crystal  case  theory  remark  ¹⁴N isotropic hyperfine coupling constant [MHz]  ¹⁴N dipolar HFCC A_dip (A∥ = A_iso + 2A_dip) [MHz]  quadrupolar coupling constant CQ for nitrogen-14 [MHz]  integrated spin magnetization in the atom's Voronoi volume [electrons]
wurtzite AlN  magnesium–carbon complex (Mg_Al–C_N), charge +1, spin 1/2, about C1 symmetry, nucleus: N with 1 C at 1.59 Å and 3 Al at 1.83 to 1.99 Å, 1.59 Å from the atom with the most spin  DD-PBE0 on HSE06 geometries  this charge is never the stable one  1.92  5.07  4.34  0.083